α-cristobalite SiO₂ (101) with a trimethylsiloxy grafting density of 2.4 nm⁻² and a surface OH density of 2.4 nm⁻², C atom (in a molecule with no bond to the surface; bonded to 3 H and C) of intact adsorbed EtOH, coverage 0.61 per nm² by HSE06 ΔSCF on r²SCAN+rVV10 geometries (remark: its lab check passed, but had no case like this; one of several forms of this termination) => BE(C 1s) relative to E_vac of the surface prior to adsorption (single-line experimental calibration) 289.84 eV